Computed values

clean Rh(111) surface, C atom (bonded to H and 2 C, and to Rh of the surface; one of 2 alike) of intact adsorbed pyrrole, coverage = 1.01/nm2; PBEsol ΔSCF on r2SCAN+rVV10 geometries (remark: not checked against measurements); core-level C 1s binding-energy shift (relative to C bonded to H and 2 C in gaseous pyrrole, after adding the adsorbate-free surface's work function) -0.13 eV
(101) surface of α-cristobalite SiO2 with a single-silanol density of 4.9 nm⁻², C atom (in C4H11NSi; bonded to 2 H and N) of the adsorbed product of the step O-SiMe2(NMe2)* + H → O-SiMe2(NMeCH2)* + H2 (earlier: SiMe2(NMe2)2 binds at O-H and loses NMe2 as HNMe2), coverage = 0.61/nm2; PBEsol ΔSCF on r2SCAN+rVV10 geometries (remark: not checked against measurements; the product may have lower forms; about the mean of a spin-split line); core-level C 1s binding-energy shift (relative to C bonded to 3 H and N in gaseous SiMe2(NMe2)2) -0.50 eV
hydroxylated α-Al2O3(0001) slab carrying 15.3 bridging OH groups per square nanometer of surface, C atom (in C12H30HfN3; bonded to 2 H, N and C; one of 6 alike) of the adsorbed product of the step O-H* + Hf(NEt2)4 → O-Hf(NEt2)3* + HNEt2, coverage = 0.73/nm2; HSE06 ΔSCF on r2SCAN+rVV10 geometries (remark: not checked against measurements; the product may have lower forms); core-level C 1s binding-energy shift (relative to C bonded to 2 H, N and C in gaseous Hf(NEt2)4) -1.46 eV
O/TiN(111) (1 ML in bulk-continuation N sites, 1/3 of the O present as OH), C atom (in C4H8O; bonded to H, C and O, and to O of the surface) of reacted butanal (turned into C4H9O2 (with OH from the slab, on Ti)), coverage = 1.08/nm2; PBEsol ΔSCF on r2SCAN+rVV10 geometries (remark: not checked against measurements; an idealized termination; other products may be lower); core-level C 1s binding-energy shift (relative to C bonded to H, O and C in gaseous butanal, after adding the adsorbate-free surface's work function) -2.57 eV
hydroxylated MgO(111) surface with 13.1 bridging OH groups per nm², C atom (in C2F3O2; bonded to 3 F and C) of the adsorbed product of the step OH* + CF3COOH → O2CCF3* + H2O, coverage = 1.09/nm2; r2SCAN ΔSCF on r2SCAN+rVV10 geometries (remark: not checked against measurements; the product may have lower forms; less sure, as electrons probably drifted into a level that the hole pulls down); core-level C 1s binding-energy shift (relative to C bonded to 3 F and C in gaseous CF3COOH) -3.16 eV; final-state (screening) part of the C 1s shift (relative to C bonded to 3 F and C in gaseous CF3COOH) -1.19 eV
2×1-reconstructed Si(100) slab with both atoms of every dimer singly H-terminated, C atom (in C10H24MoN3; bonded to 3 H and N; one of 2 alike) of the adsorbed product of the step Si-H* + Mo(NtBu)2(NMe2)2 → Si-Mo(NtBu)2(NMe2)* + HNMe2, coverage = 0.85/nm2; r2SCAN ΔSCF on r2SCAN+rVV10 geometries (remark: not checked against measurements; the product may have lower forms); core-level C 1s binding-energy shift (relative to C bonded to 3 H and N in gaseous Mo(NtBu)2(NMe2)2) -0.13 eV; initial-state part of the C 1s shift (relative to C bonded to 3 H and N in gaseous Mo(NtBu)2(NMe2)2) 1.05 eV; final-state (screening) part of the C 1s shift (relative to C bonded to 3 H and N in gaseous Mo(NtBu)2(NMe2)2) -1.18 eV
clean W(110) surface, C atom (in CO; bonded to O, and to 4 W of the surface) of reacted CO2 (split into CO (on W) and O (on W)), coverage = 0.88/nm2; r2SCAN ΔSCF on r2SCAN+rVV10 geometries (remark: not checked against measurements; other products may be lower); core-level C 1s binding-energy shift (relative to C bonded to 2 O in gaseous CO2, after adding the adsorbate-free surface's work function) -8.01 eV; initial-state part of the C 1s shift (relative to C bonded to 2 O in gaseous CO2, after adding the adsorbate-free surface's work function) -2.01 eV; final-state (screening) part of the C 1s shift (relative to C bonded to 2 O in gaseous CO2, after adding the adsorbate-free surface's work function) -6.00 eV
a-HfO2 (6.7 OH/nm²), C atom (in C4H10Al; bonded to 3 H and C; one of 2 alike) of the adsorbed product of the step O-H* + AlEt3 → O-AlEt2* + C2H6, coverage = 0.84/nm2; r2SCAN ΔSCF on r2SCAN+rVV10 geometries (remark: not checked against measurements; one small patch, and a learned potential made the glass; the product may have lower forms); core-level C 1s binding-energy shift (relative to C bonded to 3 H and C in gaseous AlEt3) -1.48 eV; initial-state part of the C 1s shift (relative to C bonded to 3 H and C in gaseous AlEt3) -0.68 eV; final-state (screening) part of the C 1s shift (relative to C bonded to 3 H and C in gaseous AlEt3) -0.80 eV
Mo(110)-(2×1) with 0.5 ML of O in threefold hollow sites, C atom (bonded to O and 2 C, and to Mo of the surface) of intact adsorbed hexafluoroacetylacetone (enol), coverage = 0.89/nm2; r2SCAN ΔSCF on r2SCAN+rVV10 geometries (remark: not checked against measurements; at best metastable, as a reacted form is lower); core-level C 1s binding-energy shift (relative to C bonded to O and 2 C in gaseous Hhfac, 1.31, 1.36 and 1.52 Å from its heavy neighbours, after adding the adsorbate-free surface's work function) -3.49 eV; initial-state part of the C 1s shift (relative to C bonded to O and 2 C in gaseous Hhfac, 1.31, 1.36 and 1.52 Å from its heavy neighbours, after adding the adsorbate-free surface's work function) -0.87 eV; final-state (screening) part of the C 1s shift (relative to C bonded to O and 2 C in gaseous Hhfac, 1.31, 1.36 and 1.52 Å from its heavy neighbours, after adding the adsorbate-free surface's work function) -2.62 eV
a-InGaZnO4 (6.9 OH/nm²), C atom (bonded to 3 H and N; one of 8 alike) of intact adsorbed Ti(NMe2)4, coverage = 0.86/nm2; HSE06 ΔSCF on r2SCAN+rVV10 geometries (remark: not checked against measurements; one small patch, and a learned potential made the glass; the surface is metastable, as it has a lower form); core-level C 1s binding-energy shift (relative to C bonded to 3 H and N in gaseous Ti(NMe2)4) -0.32 eV
β-Si3N4 (P63/m), C on Si's site next to Mg on Si's site, charge 0, atom: C with 3 N at 1.32 to 1.42 Å, part of the defect; r2SCAN ΔSCF (remark: such values missed their lab check); core-level C 1s binding-energy shift (relative to C on Si's site at charge 0) -1.01 eV; initial-state part of the C 1s shift (relative to C on Si's site at charge 0) -1.14 eV; final-state (screening) part of the C 1s shift (relative to C on Si's site at charge 0) 0.13 eV
clean Si-Co-Si trilayer-terminated CoSi2(111), C atom (bonded to 3 H and C; C-C 1.53 Å; one of 2 alike) of intact adsorbed AlEt3, coverage = 0.91/nm2; PBEsol ΔSCF on r2SCAN+rVV10 geometries (remark: not checked against measurements; at best metastable, as a reacted form is lower); core-level C 1s binding-energy shift (relative to C bonded to 3 H and C in gaseous AlEt3, after adding the adsorbate-free surface's work function) -1.18 eV
clean Ru(0001) surface, C atom (bonded to H, C and N, and to Ru of the surface; one of 2 alike) of intact adsorbed 1,3-dimethylimidazol-2-ylidene, coverage = 0.99/nm2; PBEsol ΔSCF on r2SCAN+rVV10 geometries (remark: not checked against measurements); core-level C 1s binding-energy shift (relative to C bonded to H, C and N in gaseous IMe, after adding the adsorbate-free surface's work function) -0.42 eV
N-incorporated SiO2 on the polar surfaces of 4H-SiC, C atom (bonded to 1 C at 1.67 Å and 4 Si at 1.78 to 1.89 Å; 1.7 Å from the defect's centre; 1.7 Å into the 4H-SiC from the interface at the Si face (0001) of 4H-SiC) at a C dangling bond (backed by three Si, a C adatom over a second-layer C) (charge +1; at the interface at the Si face (0001) of 4H-SiC) in a stack; r2SCAN ΔSCF on HSE06 geometries (remark: atoms' shifts narrowly missed their lab check; one small model of the interface); core-level C 1s binding-energy shift (relative to the mean line inside the 4H-SiC without the defect) 0.96 eV
bare NiSi(010), in the setting Pnma, whose b is the shortest axis, C atom (bonded to H and 2 C, and to Ni of the surface; one of 2 alike) of intact adsorbed pyridine, coverage 0.89 per nm²; r2SCAN ΔSCF on r2SCAN+rVV10 geometries (remark: not checked against measurements; the thin slab distorts; the surface is metastable, as it has a lower form); core-level C 1s binding-energy shift (relative to C bonded to H and 2 C in gaseous pyridine, 1.39 and 1.39 Å from its heavy neighbours, after adding the adsorbate-free surface's work function) -1.76 eV; initial-state part of the C 1s shift (relative to C bonded to H and 2 C in gaseous pyridine, 1.39 and 1.39 Å from its heavy neighbours, after adding the adsorbate-free surface's work function) 1.10 eV; final-state (screening) part of the C 1s shift (relative to C bonded to H and 2 C in gaseous pyridine, 1.39 and 1.39 Å from its heavy neighbours, after adding the adsorbate-free surface's work function) -2.86 eV
clean (-111)-oriented monoclinic ZrO2 surface, C atom (in C2H6N; bonded to 3 H and N; C-N 1.43 Å) of reacted Zr(NMe2)4 (split into C6H18N3Zr (on O and Zr) and C2H6N (on Zr)), coverage = 0.75/nm2; r2SCAN ΔSCF on r2SCAN+rVV10 geometries (remark: not checked against measurements; other products may be lower); core-level C 1s binding-energy shift (relative to C bonded to 3 H and N in gaseous Zr(NMe2)4) -0.60 eV; initial-state part of the C 1s shift (relative to C bonded to 3 H and N in gaseous Zr(NMe2)4) 0.74 eV; final-state (screening) part of the C 1s shift (relative to C bonded to 3 H and N in gaseous Zr(NMe2)4) -1.34 eV
RuAl(110) (clean surface), C atom (bonded to 2 H and C, and to Ru of the surface) of intact adsorbed C2H4, coverage = 1.00/nm2; PBEsol ΔSCF on r2SCAN+rVV10 geometries (remark: not checked against measurements); core-level C 1s binding-energy shift (relative to C bonded to 2 H and C in gaseous C2H4, after adding the adsorbate-free surface's work function) -2.47 eV
Ir(111), with a quarter layer of O in fcc hollows (2×2), C atom (in C2F3O2; bonded to 2 O and C) of reacted CF3COOH (split into C2F3O2 (on Ir) and H (on O)), coverage 0.98 per nm²; r2SCAN ΔSCF on r2SCAN+rVV10 geometries (remark: not checked against measurements; other products may be lower); core-level C 1s binding-energy shift (relative to C bonded to 2 O and C in gaseous CF3COOH, after adding the adsorbate-free surface's work function) -3.29 eV; initial-state part of the C 1s shift (relative to C bonded to 2 O and C in gaseous CF3COOH, after adding the adsorbate-free surface's work function) 0.60 eV; final-state (screening) part of the C 1s shift (relative to C bonded to 2 O and C in gaseous CF3COOH, after adding the adsorbate-free surface's work function) -3.89 eV
AlN(0001) with its top Al layer fully capped by NH2 and NH3 in a 3:1 ratio, C atom (in C2H3O2, which has no bond to the surface; bonded to 3 H and C) of reacted acetic acid (split into C2H3O2 (with no bond to the surface) and H (on N)), coverage = 1.00/nm2; HSE06 ΔSCF on r2SCAN+rVV10 geometries (remark: not checked against measurements; the slab has an unscreened polarization field; other products may be lower); core-level C 1s binding-energy shift (relative to C bonded to 3 H and C in gaseous AcOH) -2.83 eV